1. TiIr2In (Fm-3m): r2SCAN+rVV10 calculated band gap 0.00 eV
2. hexagonal RhMo (P-6m2, hexagonal): WC calculated band gap 0.00 eV [experimental value: RhMo (phase not stated): band gap 0 eV (a metal, no gap)]
3. trigonal Mg2SrSb2 (P-3m1, trigonal): GGA-PBEsol calculated band gap 0.86 eV
4. monoclinic Al3In4P6Sb (Cm, monoclinic), [001], [010] shear strain component = +1.5%: DD-RSH-CAM calculated band gap 1.79 eV